Simulation summary

AlN(0001), with NH2 on three in four of the top Al atoms and NH3 on the rest, reaction N-H* + HfCp(NMe2)3 → N-Hf(NMe2)3* + CpH (HfCp(NMe2)3 = (cyclopentadienyl)tris(dimethylamido)hafnium), 1.00 nm² cell by optB88-vdW//r2SCAN+rVV10 (remark: not checked against measurements; the polar slab has an unscreened field) -> reaction energy (from the separated reactants to the separated products, with the surface annealed) 0.27 eV
methylated amorphous SiO2 (a model of SiOCH), with 2.8 Si-CH3 and 1.4 OH per nm², carrying the product of O-H* + Ru(C6H6)(chd) → O-Ru(C6H6)(chd·H)*, reaction Ru(C6H6)(chd·H)* + H2 → Ru(chd·H)(H2)* + C6H6 (with further changes of bonds), 1.45 nm² cell by rev-vdW-DF2//r2SCAN+rVV10 (remark: not checked against measurements; one patch of a glass that a learned potential made; other bonds change too; the slab may have a lower form) -> reaction energy (from the separated reactants to the adsorbed products) 0.66 eV, reaction energy (from the separated reactants to the separated products) 1.12 eV, desorption energy of the gaseous product 0.46 eV
hydroxylated monoclinic HfO2(001) surface with a bridging OH density of 7.6 nm⁻², reaction O-H* + O-Hf(NEtMe)3* → (O)2Hf(NEtMe)2* + HNEtMe (later ligand exchange; following O-H* + Hf(NEtMe)4 → O-Hf(NEtMe)3* + HNEtMe; the grafted Hf is bonded to two O and one OH of the surface), in-plane supercell area 1.06 nm² by r2SCAN+rVV10 (remark: not checked against measurements) -> reaction energy (to the separated products) 0.51 eV, reaction energy (to the separated products, at the best site found) 0.43 eV, reaction energy (to the adsorbed products, before desorption) -0.76 eV, desorption energy of the gaseous product 1.27 eV
clean (100) surface of TiN, reaction SiMe3Cl → SiC3H9* + Cl* (SiMe3Cl = chlorotrimethylsilane), in-plane cell area 1.16 nm² by RPBE//r2SCAN+rVV10 (remark: not checked against measurements) -> reaction energy (from the separated reactants to the adsorbed products, with the surface annealed) 0.35 eV
reaction AlH2(iPr-amd)* → AlH(iPr-amd)* + H* on Al/Co-terminated CoAl(110), iPr-amd: N,N'-diisopropylacetamidinate by RPBE//rev-vdW-DF2 (remark: this method puts whole depositions too far uphill) -> reaction energy (each species adsorbed separately) -0.06 eV
elementary step SiFI2* → SiI2* + F* on the Si-terminated (011) surface of PtSi (axes b < a < c) by optB88-vdW//rev-vdW-DF2 (remark: not checked against measurements) -> reaction energy (each species adsorbed separately) -0.39 eV
amorphous Si4O5N2 network, reaction Si-N + H2O → Si-OH + H-N of one molecule with one Si-N bond, for one typical Si–N bond of length 1.73 Å, Si bound to 2 O and 2 N, departing N bound to 3 Si, Si–N–Si angles of 131° and 131° to this bond by rev-vdW-DF2 on r2SCAN+rVV10 geometries (remark: the same calculation in r2SCAN+rVV10 missed its lab check on reaction energies; a learned potential made the glass; the attacked bond doesn't fully break) -> reaction energy (from the free gas and the empty glass, negative if favourable) 0.30 eV
surface reaction C2H4* → CH2CH* + H* on the Ni-terminated δ-Ni2Si(100) surface (axes b < a < c) by optB88-vdW//rev-vdW-DF2 (remark: not checked against measurements) -> reaction energy (each species adsorbed separately) 0.56 eV
the reaction CH3CH2CH2C* → CH3CH2CHC* + H* on Rh(211) by optB88-vdW//rev-vdW-DF2 (remark: not checked against measurements) -> reaction energy (each species adsorbed separately) -0.11 eV
amorphous Ta2O5 with 4.7 OH per 100 Å² of surface, reaction Hf(NO3)4 → Hf(NO3)3* + NO3* (with one of the surface's OH pulled off it and onto the Hf), in-plane cell area 1.27 nm² by HSE06-D3(BJ)//r2SCAN+rVV10 (remark: not checked against measurements; one patch of a glass that a learned potential made; the slab has a lower form) -> reaction energy (from the separated reactants to the adsorbed products) -1.88 eV
amorphous Si2N2O (1.7 NH2/nm², 3.4 OH/nm², 3.4 NH/nm²), reaction N-H* + Ge2H6 → N-GeH2(GeH3)* + H2, in-plane cell area 1.18 nm² by rev-vdW-DF2//r2SCAN+rVV10 (remark: not checked against measurements; its edge-sharing tetrahedra may be unusually reactive; one patch of a glass that a learned potential made; the slab has a lower form) -> reaction energy (from the separated reactants to the adsorbed products) 0.00 eV, reaction energy (from the separated reactants to the separated products) -0.03 eV
CH3CO* → CH3C* + O* on Mo(321) by r2SCAN+rVV10//rev-vdW-DF2 (remark: not checked against measurements) -> reaction energy (each species adsorbed separately) -1.63 eV
the reaction CH3CH(CH3)NCHCH* → CH3CH(CH3)N* + C2H2* on Ni/Si-terminated NiSi(111) by rev-vdW-DF2 (remark: not checked against measurements) -> reaction energy (each species adsorbed separately) -0.10 eV
otherwise H-terminated Si(001)-(2×1), reaction SiH2(g) → SiH2* (addition to dangling bonds; the Si atom bridges the two sites) at the two atoms of one dimer (bare Ge and bare Ge), in-plane supercell area 2.36 nm² by r2SCAN+rVV10 (remark: not checked against measurements; a structure isn't fully relaxed; other bonds change too; the product isn't quite the equation's) -> reaction energy (from the separated reactants to the product) -2.59 eV
CH3NC(CH3)NCH2* → CH3NC(CH3)NCH* + H* on Ru(0001) by rev-vdW-DF2 (remark: not checked against measurements) -> reaction energy (each species adsorbed separately) -0.17 eV
AlH(CH3)Cl* → Al(CH3)Cl* + H* on Al/Ir-terminated IrAl(110) by optB88-vdW//rev-vdW-DF2 (remark: this method puts whole depositions too far uphill; a bond is so stretched that an adsorbate may be little more than its pieces) -> reaction energy (each species adsorbed separately) 0.04 eV